Compound	Theory	Te-H distance to the leaving ligand in the reactant [Å]	Total Wiberg-Mayer bond order to the leaving ligand	Relaxed force constant of the bond that breaks [N/m]	Bader charge on the leaving ligand in the reactant [e]	Electronic dissociation energy to unrelaxed fragments [kJ/mol]
gas-phase reaction TeHMe → TeMe + H	PBE0-D3(BJ)	1.658	0.99	273	-0.23	299